Simulation summary

Compound, Case, Theory, Remark, Vacuum work function [eV]
niobium disulfide (NbS2), "sheet, 2L, θ = 180°, S atop Nb", PBE+D3(BJ), -, 6.08
TiS2, sheet, vdW-DF-cx, -, 5.81
NbNBr, "sheet, 2L, θ = 180°, Br atop N", PBE+D3(BJ), doubtful, 4.70
GeSSe, "sheet, two layers, turned 180°, Se over S", PBEsol+D3(BJ), doubtful, 5.97
GeBiSbSe4, "sheet, bilayer, 180° twist, Se on top of Se", rev-vdW-DF2, doubtful, 4.81
TaS2, sheet, DFT-LDA, -, 6.09
niobium diselenide (NbSe2), "sheet, bilayer, 180° twist, Se on top of Se", DFT-LDA, -, 5.80
tin ditelluride (SnTe2), "sheet, bilayer, 0° twist, Te over deeper-lying Te", PBE+D3, -, 4.68
vanadium ditelluride (VTe2), "sheet, bilayer, 180° twist, Te above a hollow site", rev-vdW-DF2, -, 5.18
MoSTe, "sheet, two layers, parallel, Te over S", PBE+D3(BJ), doubtful, 5.87
tantalum diselenide (TaSe2), sheet, r2SCAN+rVV10, -, 5.57
PtTe, "sheet, parallel bilayer, Te-on-Pt stacking", DFT-LDA, -, 4.71